Calculated properties

r²SCAN+rVV10 gives trigonal BeSi4Te (space group P3m1, trigonal) an incompressibility of 81 GPa.
r²SCAN+rVV10 predicts that tetragonal CuAl2PN4 (space group I-4, tetragonal) has an incompressibility of 226 GPa.
r2SCAN predicts that hexagonal ordered VSe0.75S0.25 (space group P-6m2, hexagonal) has an incompressibility of 89 GPa.
r2SCAN predicts that orthorhombic Co5Ni3B4 (space group Amm2, orthorhombic) has an incompressibility of 271 GPa.